Calculated properties

| formula | symmetry | system | functional | remark | result |
|---|---|---|---|---|---|
| Pt4AgTiCu4 | Pmmm | biaxially strained by -1.5% in the (100) plane | r2SCAN meta-GGA | - | DOS within ~0.2 eV of E_F 0.456 states/eV per atom; strain energy E_s 4.292 meV/atom; mean in-plane normal stress in the tension-positive convention -3.332 GPa |
| In3Ga2Al2As7 | R3m | - | r2SCAN meta-GGA | - | m_h* (harmonic average over directions) 0.122 m_e |
| Mg2PtRhCu4 | I4/mmm | - | rMS-RPBEl | - | E_form -0.27 eV atom⁻¹ |
| AuCu2SbS4 | I-42m | +2% uniaxial deformation along [001], cell otherwise fixed | r2SCAN+SOC | - | theoretical energy band gap 0.00 eV |
| MgCdZn2S4 | Amm2 | - | r2SCAN meta-GGA | - | average electron effective mass 0.20 m_e |
| TaPd2 | Immm | - | SevenNet-l3i5 (machine-learned potential) | without LO-TO splitting | ω_max(Γ) 198 cm⁻¹ |
| MnNi3Ga2 | P-3m1 | +0.75% biaxial strain in the (0001) plane | r2SCAN+rVV10 | - | net magnetization 0.77 μB/atom |
| NaHf2N3 | P-3m1 | biaxially strained by -0.5% in the (0001) plane | PET-MAD-S 1.6 (machine-learned potential) | - | mean atomic volume 12.4 Å³ per atom |
| ZnCd3S2Se2 | R3m | - | AM05 | - | DOS within ~0.2 eV of E_F 0.209 states/eV per atom |
| Nb4Rh4Bi3Sb | P-43m | - | SOGGA | - | DOS within ~0.4 eV of E_F 1.176 states/eV per atom; maximum local spin moment 0.000 Bohr magnetons |
| MgCd4S2Se3 | Imm2 | biaxially strained by +3% in the (001) plane | DFT (PBEsol) | - | mean atomic volume 26.6 Å³ per atom |
| Ba2PI | R-3m | - | GW (G0W0 from PBE) | - | theoretical lowest direct band-gap energy E_dir 2.082 eV |